Calculated properties

[r2SCAN meta-GGA] cubic Lu₃TlN (Pm3̄m): theoretical VBM–CBM gap = 0.00 eV
[HSE06 hybrid DFT] monoclinic TlAgCdSe₂ (P2/m): theoretical VBM–CBM gap = 0.94 eV
[r2SCAN meta-GGA] tetragonal CoOsNbO₆ (P4₂nm): theoretical VBM–CBM gap = 0.36 eV
[r2SCAN meta-GGA] SrLa3Al8 (P3m1): theoretical VBM–CBM gap = 0.00 eV
[r2SCAN+rVV10] Cu(OH)F (P21/c): theoretical VBM–CBM gap = 1.49 eV
[HSE06 hybrid DFT] orthorhombic RbPoF₅ (Ima2): theoretical VBM–CBM gap = 6.55 eV
[HSE06 hybrid DFT] cubic Tl₃TaSe₄ (thallium tantalum selenide) (I4̄3m): theoretical VBM–CBM gap = 2.94 eV
[r2SCAN meta-GGA] rhombohedral Ra₃Cd₂O₃S₂ (R3m): theoretical VBM–CBM gap = 1.81 eV